Relaxed structures from a DFT study of interstitial C near the interface of amorphous Al2O3 on amorphous InGa3Zn2O8

They can include metastable forms and reference structures, such as a clean host or a free molecule. Learned potentials proposed many of the starting structures, and made any amorphous part.

A periodic cell (Al104CGa60In20O316Zn40, charge +1, net moment 1 μB), relaxed in HSE06:
541
Lattice="11 11 0 -11 11 0 0 0 25.3497" pbc="T T T"
Ga -2.64 3.925 0.204
O -3.176 9.349 0.211
O 7.899 9.34 0.268
O 0.281 9.961 0.265
O 0.323 20.964 0.293
In 2.51 3.907 0.383
In 2.488 14.894 0.357
Zn -3.798 11.186 0.565
O -5.401 7.168 0.673
Zn 7.563 11.293 0.698
Zn -7.37 11.734 0.656
Zn 3.562 11.728 0.676
C -1.906 16.561 0.835
O 5.776 7.159 0.877
Ga -1.432 9.132 0.931
Ga -5.425 16.194 0.919
Ga 5.519 16.211 0.945
O 3.719 5.472 1.045
Ga 3.34 7.313 0.983
Ga 3.513 18.35 0.973
Ga -1.391 20.096 1.007
O -2.071 5.489 1.124
O -5.222 14.127 1.145
O 3.671 16.466 1.136
In -0.061 6.204 1.212
O 1.471 7.726 1.165
O 5.778 14.197 1.188
O 1.612 18.85 1.235
O -2.787 17.1 1.41
In 0.229 17.288 1.403
O -2.012 2.862 1.587
Zn -0.069 2.928 1.643
O 0.377 1.045 1.741
O -7.635 10.191 1.744
O 3.267 10.152 1.731
O 0.191 12.124 1.669
O -8.005 13.34 1.664
O 2.949 13.342 1.677
Zn -0.215 14.013 1.683
O -2.144 14.332 1.671
Zn 1.431 9.716 1.859
Zn -9.494 9.88 1.871
O -2.036 10.52 2.161
O 8.995 10.585 2.172
O -4.772 11.334 2.224
O 6.273 11.385 2.158
O 0.746 4.523 2.337
O -1.126 7.801 2.321
O 0.78 15.496 2.412
O -1.038 18.869 2.45
Ga -4.993 13.086 2.614
Ga 6.033 13.119 2.606
O 3.951 7.807 2.679
O -7.007 7.864 2.747
O -5.007 5.517 2.778
Zn -2.685 6.41 2.763
O -4.984 16.364 2.787
Ga 5.69 7.232 3.03
O -3.735 7.995 3.109
Ga -0.714 11.394 3.102
Ga 10.3 11.46 3.132
O 7.243 8.13 3.246
Zn -2.947 15.157 3.232
Zn -2.304 3.664 3.277
Ga -5.358 7.286 3.34
Ga 3.828 9.944 3.446
Ga -8.171 13.057 3.446
Ga -7.089 9.904 3.455
In -3.69 10.003 3.478
In 7.244 10.139 3.517
Ga 2.805 13.067 3.457
O 0.379 9.857 3.553
O 0.479 20.99 3.622
O 0.99 6.766 3.901
Ga -0.27 8.095 3.945
O 7.279 13.441 3.928
O -3.723 13.488 3.888
O -6.351 13.57 3.861
O 4.649 13.55 3.859
Zn 4.787 15.579 3.901
O 1.054 17.776 3.869
Zn -6.247 15.607 3.967
Zn -2.411 18.083 3.999
Ga -0.029 19.237 3.96
Ga 1.253 4.86 4.083
O -8.045 11.406 4.145
O 2.805 11.399 4.107
Ga 1.313 15.834 4.129
O -1.004 1.903 4.277
O -2.302 5.236 4.3
Zn 2.877 7.157 4.259
O -0.938 12.754 4.326
Zn 2.915 18.146 4.31
O -5.547 9.753 4.428
O 5.376 9.918 4.411
O 1.746 2.974 4.563
O 1.776 13.978 4.631
O -2.426 16.325 4.594
O 3.085 5.219 4.692
O 3.138 16.215 4.7
O 5.101 7.248 4.995
O -8.032 8.953 5.008
O 2.95 8.958 4.959
O -2.433 10.69 4.985
O 8.641 10.726 4.975
Zn 1.57 10.358 5.103
Ga -2.671 12.569 5.149
O -5.891 7.212 5.154
Zn -9.293 10.457 5.18
Ga 8.31 12.563 5.227
O -1.128 18.99 5.427
O -0.951 8.046 5.624
Ga -5.56 13.466 5.581
Ga 5.466 13.465 5.567
O 5.916 15.265 5.619
O -5.13 15.257 5.668
O 0.53 4.72 5.832
Zn -0.283 13.909 5.818
O 0.519 15.724 5.833
Zn -0.291 2.936 5.878
Ga 4.618 8.872 5.89
Ga -6.388 8.855 5.981
O -4.351 12.206 6.102
O 6.651 12.194 6.134
In -3.188 4.994 6.204
Zn 4.792 5.971 6.356
Zn 4.807 16.838 6.421
O -2.24 2.882 6.514
In 2.443 3.875 6.517
O -2.219 13.844 6.499
In -3.266 15.887 6.498
Zn -0.248 6.362 6.59
In 2.428 14.862 6.57
Zn -0.276 17.324 6.624
In -1.891 9.58 6.7
In 9.133 9.607 6.698
O 0.598 10.303 6.713
O 0.577 21.28 6.682
O -6.989 13.427 6.755
O 4.05 13.458 6.755
O -6.474 10.452 6.997
O 4.528 10.452 6.965
O -3.921 9.185 7.239
O 7.113 9.209 7.222
Ga -4.696 10.836 7.317
Ga 6.288 10.83 7.359
O 1.35 18.083 7.394
O 0.959 2.475 7.456
O -1.818 5.752 7.464
O 1.321 7.073 7.513
O 0.943 13.494 7.471
O -1.8 16.793 7.577
O -4.735 17.102 7.626
O 3.66 5.112 7.71
O -4.697 6.017 7.665
O 4.221 8.059 7.716
O -6.789 8.06 7.786
Ga 0.857 8.77 7.8
Zn -9.543 11.591 7.833
Zn 1.491 11.628 7.768
O 3.621 16.096 7.756
Ga 0.891 19.755 7.787
O -2.118 11.243 8.096
O 8.917 11.272 8.114
O -0.882 19.74 8.368
O -0.889 8.866 8.486
Ga -6.55 12.919 8.461
Ga 4.445 12.923 8.459
In -2.956 13.162 8.453
In 8.041 13.222 8.482
Ga 3.852 9.786 8.621
Zn 2.891 6.729 8.697
Ga -7.133 9.799 8.683
O -4.878 12.135 8.694
O 6.128 12.164 8.7
O -3.895 15.007 8.75
Zn 2.883 17.712 8.685
In -4.825 7.832 8.79
In 6.167 7.86 8.777
O 2.05 9.51 8.939
O -8.969 9.561 8.917
O -7.844 11.745 8.918
O 3.142 11.742 8.879
Ga -5.623 15.861 8.854
Ga 5.457 15.838 8.964
O -3.872 3.994 9.077
Ga 0.379 2.772 9.227
Zn -2.218 5.146 9.232
Ga 0.35 13.74 9.244
Zn -2.171 16.08 9.305
O -1.35 3.225 9.523
O -1.389 14.199 9.539
O 5.453 9.71 9.614
O 0.278 0.901 9.721
O -5.546 9.67 9.675
O 0.257 11.879 9.721
O -6.484 14.31 9.655
O 4.49 14.301 9.662
O 1.636 3.97 9.838
Ga -1.394 10.921 9.798
Ga 9.601 10.999 9.834
O 1.602 14.958 9.843
O 4.846 6.308 9.94
Ga -1.494 7.915 9.93
Ga -1.522 18.892 9.851
O -6.13 6.3 9.981
O -3.211 7.307 9.973
O -3.241 18.329 9.972
O -0.913 6.244 10.355
Zn -9.045 11.097 10.414
Zn 1.943 11.055 10.372
O -0.959 17.25 10.427
Zn -4.716 11.215 10.574
Zn 6.275 11.248 10.563
O -2.789 11.985 10.568
O 8.207 12.032 10.585
O 2.089 17.939 10.591
O 2.152 6.931 10.662
Ga 3.102 3.355 10.835
Ga 3.081 14.354 10.836
O -1.193 20.469 10.919
O -1.196 9.472 11.009
In 0.765 5.437 11.176
In 0.747 16.419 11.164
O -8.023 9.812 11.366
O 2.981 9.817 11.374
O 2.444 12.768 11.54
O -8.541 12.78 11.567
In -1.86 2.628 11.663
Ga 4.419 6.375 11.745
In -1.869 13.546 11.691
Zn -3.162 17.314 11.739
Zn -3.154 6.33 11.756
Ga 4.46 17.363 11.782
Ga 2.211 8.298 11.938
Ga 2.207 19.277 11.887
O -0.023 3.58 11.981
O 3.565 4.673 12.046
O -0.042 14.528 11.981
O 3.558 15.673 12.046
O -5.677 12.003 12.085
O 5.328 12.03 12.072
O -2.816 15.431 12.123
O -2.794 4.471 12.16
O -4.913 6.92 12.429
O 6.066 6.903 12.398
Zn -7.304 11.121 12.594
Zn 3.697 11.154 12.559
O -0.687 1.136 12.817
Ga 1.094 12.546 12.838
Ga -1.145 20.073 12.769
Ga 1.103 1.558 12.856
Ga -1.133 9.102 12.87
O -0.688 12.08 12.854
O -2.516 18.851 12.932
O 3.509 7.467 13
O -2.494 7.851 12.978
O 0.641 8.33 13.023
O 3.486 18.452 12.981
O 0.625 19.299 12.958
O 0.633 5.658 13.296
O 0.656 16.613 13.267
Ga -4.806 12.843 13.429
Ga 6.194 12.87 13.416
Ga 6.726 8.238 13.525
O 1.995 11.084 13.545
Ga -4.248 8.246 13.568
O -9.031 11.069 13.556
O -2.961 13.097 13.624
O 8.036 13.119 13.619
Al 0.064 4.069 13.7
O -4.996 14.654 13.69
O 5.997 14.676 13.682
Al 0.063 15.036 13.696
Al -3.174 4.098 13.844
Zn 4.139 4.151 13.779
O -4.432 10.037 13.81
O 6.556 10.029 13.778
Al -3.173 15.079 13.827
Zn 4.121 15.146 13.783
O 1.297 2.876 14.084
O 1.303 13.853 14.08
Al 0.721 18.031 14.239
Al 0.717 7.059 14.302
O 9.716 10.035 14.331
O -1.272 10.022 14.457
O -1.448 4.037 14.602
Ga -1.541 11.937 14.609
Ga 9.447 11.966 14.558
O -1.449 15.027 14.594
O -3.491 5.608 14.806
Al -7.256 7.493 14.84
Al 3.762 7.492 14.838
O -3.484 16.594 14.794
O 4.237 5.705 15.038
O 4.219 16.706 15.031
O -5.214 7.614 15.105
O 5.809 7.609 15.1
O -7.634 9.294 15.096
O 3.402 9.299 15.095
O -5.47 12.356 15.135
O 5.536 12.361 15.122
Al -8.998 10.465 15.196
Al 2.043 10.476 15.17
O -0.672 18.268 15.25
O 2.116 6.782 15.279
Al -4.509 10.84 15.347
Al 6.498 10.841 15.31
O 2.09 17.776 15.258
O -0.651 7.282 15.354
O 3.324 3.432 15.506
O 3.314 14.43 15.511
Al -5.108 5.793 15.64
Al -5.092 16.785 15.64
Al -2.21 17.479 15.74
Al -2.217 6.497 15.752
Al -1.044 19.989 15.78
O -0.45 1.908 15.877
Al 1.463 2.522 15.857
Al 2.585 5.123 15.894
O -2.913 11.371 15.929
O 8.102 11.356 15.897
O -0.43 12.907 15.896
Al 1.474 13.511 15.857
Al 2.562 16.122 15.889
Al -1.017 8.996 15.967
O 0.718 9.654 16.047
O 0.887 4.285 16.131
O -2.707 8.222 16.101
O -8.712 11.966 16.052
O 2.327 11.964 16.06
O 0.864 15.275 16.117
O -2.678 19.224 16.087
O 0.632 20.653 16.064
Al -6.18 13.697 16.178
Al 4.821 13.7 16.174
Al -1.133 3.567 16.397
Al -1.102 14.578 16.405
O -5.248 9.799 16.536
O 5.785 9.805 16.516
O -5.132 15.121 16.502
O 5.857 15.125 16.486
Al -4.38 8.215 16.748
Al 6.643 8.22 16.731
Al -6.916 9.355 16.743
Al 4.119 9.361 16.729
O -2.845 2.859 16.944
O -1.958 5.176 16.934
O -1.936 16.182 16.939
O -6.913 7.64 16.986
O 4.119 7.651 17.008
O -2.817 13.868 16.954
O -4.255 6.375 17.181
O -4.222 17.376 17.174
Al -3.617 4.408 17.362
Al -3.596 15.405 17.366
Al -2.938 12.213 17.491
Al 8.064 12.197 17.47
O 2.72 5.314 17.632
O -8.114 10.179 17.607
O 2.967 10.197 17.641
O 2.694 16.313 17.624
O -6.636 12.918 17.651
O 4.4 12.942 17.668
O 1.613 2.532 17.814
Al 1.215 9.621 17.777
O 1.629 13.534 17.815
Al 1.13 20.597 17.819
Al -8.276 12.005 17.922
Al 2.773 12.025 17.926
O -0.72 9.117 18.098
O -0.626 3.458 18.22
Al 1.259 4.348 18.223
Al 2.959 6.987 18.154
O 1.493 7.958 18.234
Al 2.948 17.98 18.152
O -4.372 11.618 18.338
O 6.635 11.608 18.335
O -0.607 14.467 18.255
Al 1.263 15.348 18.264
O 1.484 18.935 18.264
O -0.687 20.1 18.282
O -4.071 8.529 18.474
O 6.942 8.542 18.456
O -1.53 11.826 18.49
O 9.44 11.805 18.507
Al 0 1.807 18.571
O 0.206 5.734 18.576
O -10.035 11.21 18.615
O 0.994 11.198 18.609
Al 0.032 12.811 18.579
O 0.206 16.729 18.651
Al -3.651 6.829 18.931
Al -3.658 17.845 18.929
Al -1.441 5.057 18.957
Al -0.152 7.432 18.952
Al -1.437 16.055 19.006
Al -0.165 18.436 19.027
O -3.399 4.777 19.08
O -1.909 6.866 19.084
O -3.401 15.74 19.096
O -1.928 17.841 19.127
Al -5.809 12.514 19.184
Al 5.234 12.551 19.212
Al -1.421 10.259 19.338
Al -4.534 10.043 19.401
Al 6.482 10.067 19.38
Al 9.538 10.254 19.407
O -6.213 9.349 19.596
O 4.851 9.347 19.693
O -7.525 11.89 19.658
O 3.504 11.921 19.671
O 3.554 6.823 19.786
O 3.606 17.799 19.756
O 1.961 4.26 20.024
O 2.001 15.25 20.025
O -4.917 6.443 20.109
O 6.047 6.433 20.07
O -5.021 13.897 20.114
O 6.069 13.903 20.122
O -2.923 10.094 20.204
O 0.538 1.897 20.281
O 8.033 10.04 20.265
O 0.582 12.892 20.291
Al 1.112 11.139 20.489
Al -9.952 11.156 20.504
Al -4.804 15.691 20.482
Al 6.247 15.695 20.514
Al -5.998 7.834 20.597
O -8.858 9.728 20.593
O 2.232 9.726 20.606
O -5.213 11.428 20.611
O 5.808 11.463 20.634
O -1.134 4.71 20.688
O 0.288 7.495 20.671
Al 5.006 7.82 20.659
Al -7.172 10.413 20.664
Al 3.901 10.476 20.697
Al 3.01 5.496 20.784
O -0.445 10.323 20.772
O -1.158 15.728 20.772
Al 3.063 16.486 20.773
O 0.246 18.47 20.754
O -0.507 21.369 20.843
Al 1.391 3.064 21.205
Al 1.462 14.049 21.224
O 4.451 4.636 21.398
Al -4.416 12.787 21.428
O 4.48 15.587 21.364
Al 0.137 5.83 21.531
Al 1.839 8.132 21.533
O -4.664 8.647 21.536
Al 6.659 12.821 21.475
Al 0.213 16.792 21.604
Al 1.807 19.148 21.553
O 6.351 8.503 21.687
O 1.895 6.242 21.916
O 3.701 8.157 21.917
O -7.302 8.27 21.851
Al 7.701 9.516 21.93
Al -3.271 9.56 21.854
O -2.72 13.227 21.851
O 1.979 17.288 21.894
O -3.715 4.854 22.021
O 8.339 13.316 21.974
Al -2.171 14.979 21.995
O -3.755 15.835 21.993
Al -2.046 4.168 22.13
O 2.829 13.416 22.206
O -8.23 13.453 22.197
O -9.898 11.394 22.302
O 1.138 11.365 22.282
O 0.517 3.994 22.382
O 0.672 15.057 22.388
O -7.006 10.945 22.468
O 4.021 10.897 22.521
Al -0.256 10.169 22.581
Al -6.798 14.384 22.62
Al 4.236 14.389 22.644
Al -0.284 21.18 22.631
O -1.8 9.056 22.701
O -1.079 6.042 22.801
O -3.801 11.057 22.849
O -5.31 13.43 22.821
O 5.724 13.453 22.844
O -1.793 20.023 22.751
O 7.201 11.054 22.883
O 0.91 8.812 23.033
Al 2.593 11.836 23.045
Al -8.428 11.851 23.024
O -0.784 17.025 23.062
O 0.909 19.834 23.073
Al -4.34 5.751 23.419
O -5.899 6.402 23.367
Al -6.721 7.898 23.445
Al -2.475 12.291 23.383
Al -4.312 16.767 23.411
Al -1.657 7.481 23.539
Al 4.322 7.93 23.516
Al -5.537 10.756 23.452
Al 8.515 12.332 23.464
O 5.138 6.421 23.591
Al 5.481 10.782 23.564
Al -1.555 18.476 23.618
O -1.692 14.677 23.713
O -0.962 11.49 23.818
O -1.68 3.774 23.926
O 10.031 11.486 23.89
Al 0.079 4.018 24.044
O -3.335 7.103 23.996
Al 0.021 15.295 23.991
O -3.255 18.06 24.035
O -5.54 9.12 24.105
O 5.502 9.125 24.214
O -6.928 14.42 24.384
O 4.11 14.493 24.402
O -8.02 8.02 24.625
O 2.968 8.058 24.652
O -8.807 11.628 24.694
O 2.113 11.735 24.702
Al -5.279 13.588 24.718
O -4.33 15.516 24.749
O -4.309 4.584 24.815
Al 1.107 8.431 24.778
O -3.371 12.902 24.819
Al 5.76 13.591 24.756
Al 1.164 19.441 24.819
O -5.713 11.797 24.897
O 5.153 11.871 24.906
O 7.58 12.901 24.865
O 0.969 5.187 25.003
O -0.682 7.758 24.995
Al -4.355 8.156 25.015
O 0.569 2.642 25.056
Al 6.718 8.142 25.087
O 0.409 13.795 25.058
O 1.057 16.28 25.052
O -0.628 18.783 25.1
Al 0.46 0.798 25.206
Al 0.389 11.908 25.185
Ga -2.687 14.667 25.305
